crystal; symmetry; functional; energy of formation [eV per atom]
YIrAl; Pnma, no. 62; PBE; -0.94
Pb3HfSiS7; P63, no. 173; r2SCAN+rVV10; -0.98
TiMoB4; P6/mmm, no. 191; r2SCAN; -0.72
KCa4(BO3)3; Ama2; PBEsol; -2.86
YbRh2; Fd-3m, no. 227; r2SCAN; -0.64
Mo2ReSiC; Cmcm; r2SCAN; -0.11
LaRu2P2; I4/mmm; PBEsol; -1.09
LuTiNbO6; R3, no. 146; r2SCAN; -3.33
La4GeBr5; C2/m, no. 12; r2SCAN+rVV10; -1.83
CuPaCl6; R3, no. 146; r2SCAN; -1.74
YRhSn2; Cmcm; r2SCAN; -0.77
ordered Ga0.75Al0.25; Cm, no. 8; r2SCAN+rVV10; 0.03
MgAl2Se2S2; R-3m, no. 166; r2SCAN+rVV10; -1.28
NaSiBO4; R3c, no. 161; r2SCAN+rVV10; -2.67
Li2BiSbO6; R3, no. 146; r2SCAN; -1.56
Tl2Ba2O5; Pnma, no. 62; r2SCAN; -1.77